With r²SCAN+U, we obtain for AlVWO6 (Pbcn) a site magnetic moment (max.) of 1.49 μB, a magnetisation μ_0M of 0.00 T and an E(lowest non-FM order) − E(FM) of -23 meV per magnetic atom.
With r²SCAN+U, we obtain for fingerite (Cu11V6O26) a site magnetic moment (max.) of 0.71 μB, a magnetisation μ_0M of 0.00 T and an E(lowest non-FM order) − E(FM) of -9 meV per magnetic atom.
With r2SCAN, we obtain for Pr8YGa (#164) (remark: 4f moments left out) a site magnetic moment (max.) of 0.16 μB, a magnetisation μ_0M of 0.00 T and a magnitude of the spin polarisation of the Fermi-level density of states of 0.00 %.
Calculations on CoNi2H4 (P4/mmm) with r2SCAN yield a site magnetic moment (max.) of 1.32 μB, a magnetisation μ_0M of 0.00 T, a magnitude of the spin polarisation of the Fermi-level density of states of 0.00 % and an E(lowest non-FM order) − E(FM) of -16.8 meV per magnetic atom.
Calculations on NbWC2 (#187) with r2SCAN (remark: the magnetic order is undecided) yield a site magnetic moment (max.) of 0.14 μB, a magnetisation μ_0M of 0.10 T, a magnitude of the spin polarisation of the Fermi-level density of states of 4 % and an E(lowest non-FM order) − E(FM) of 2 meV per magnetic atom.
With r2SCAN, we obtain for Pb9Mn3O16 (#118) a site magnetic moment (max.) of 2.53 μB, a magnetisation μ_0M of 0.00 T and an E(lowest non-FM order) − E(FM) of -3 meV per magnetic atom.
Calculations on CrTi2V2O8 (#1) with r²SCAN+U yield a site magnetic moment (max.) of 2.41 μB and an E(lowest non-FM order) − E(FM) of -42 meV per magnetic atom.
With r2SCAN, we obtain for manganese thiogallate (#82) a site magnetic moment (max.) of 4.20 μB, a magnetisation μ_0M of 0.00 T and an E(lowest non-FM order) − E(FM) of -7 meV per magnetic atom.